First-principles data

- ScTaP2 [R-3m]: hybrid DFT (HSE06) computed VBM–CBM gap 0.00 eV
- Ge3Si [R3m], +2% biaxial strain in the (0001) plane, other dimensions held: evGW0@r2SCAN computed VBM–CBM gap 0.75 eV